DFT results

With HSE06@PBE, we obtain for the indium gallium oxide InGaO3 (R3c, #161) a theoretical smallest valence-to-conduction band gap at the same k-point of 3.406 eV. Experiment gives InGaO3 (β-Ga2O3 type, C2/m) a band gap of 3.3 eV (approximate). With HSE06, we obtain for the (11-20) surface plane of magnesium cadmium sulfide MgCdS2 (P3m1, #156) (4.1 Å thick layer) a theoretical smallest valence-to-conduction band gap at the same k-point of 3.928 eV. Calculations on Sn3S4Se2 (Cm, #8) with PBE+D3(BJ) yield a theoretical smallest valence-to-conduction band gap at the same k-point of 1.044 eV. Calculations on InAl4P5 (R3m) with PBE+D3(BJ) yield a theoretical smallest valence-to-conduction band gap at the same k-point of 2.046 eV. Calculations on a SnGeTe2(110) slab (P4/mmm, #123) (12.2 Å thick layer) with HSE06 yield a theoretical smallest valence-to-conduction band gap at the same k-point of 0.846 eV. Calculations on the (010) surface plane of yttrium indium gallium nitride YIn2GaN4 (Cm, #8) (3.6 Å thick layer) with HSE06@PBE yield a theoretical smallest valence-to-conduction band gap at the same k-point of 2.499 eV. With HSE06+D3(BJ), we obtain for an ultrathin sheet of CdI2-type magnesium diiodide (P-3m1, #164) (number of layers: 2) a theoretical smallest valence-to-conduction band gap at the same k-point of 4.955 eV. Calculations on PbZrBr6 (P312) with HSE06@PBE yield a theoretical smallest valence-to-conduction band gap at the same k-point of 3.901 eV. Calculations on elemental silicon with r2SCAN yield a theoretical smallest valence-to-conduction band gap at the same k-point of 2.758 eV. When it is measured, the smallest direct gap is 3.4 eV (300 K). With PBEsol, we obtain for the (110) surface plane of barium platinum hydride Ba2PtH6 (Cmce, #64) (5.4 Å thick layer) a theoretical smallest valence-to-conduction band gap at the same k-point of 1.981 eV. Calculations on the (110) surface plane of magnesium hafnium nitride MgHfN2 (I-42d, #122) (5.1 Å thick layer) with optB88-vdW yield a theoretical smallest valence-to-conduction band gap at the same k-point of 1.268 eV. With HSE06@PBE, we obtain for the (010) surface plane of scotlandite (lead(II) sulfite) (8.0 Å thick layer) a theoretical smallest valence-to-conduction band gap at the same k-point of 3.697 eV. With LDA, we obtain for zinc-blende SiGe (F-43m) a theoretical smallest valence-to-conduction band gap at the same k-point of 1.095 eV. With HSE06, we obtain for SnGe2Te3 (Cm, #8) a theoretical smallest valence-to-conduction band gap at the same k-point of 0.732 eV. Calculations on the (001) surface plane of galena (lead sulphide) (Fm-3m, #225) (14.8 Å thick layer) with LDA yield a theoretical smallest valence-to-conduction band gap at the same k-point of 0.640 eV. Experimentally, bulk PbS (rocksalt, Fm-3m) has a smallest direct gap of 0.41 eV (300 K). Calculations on rock salt tin monotelluride (Fm-3m, #225) with HSE06 yield a theoretical smallest valence-to-conduction band gap at the same k-point of 0.190 eV. As measured, it has a band gap of 0.18 eV (NaCl type, at L).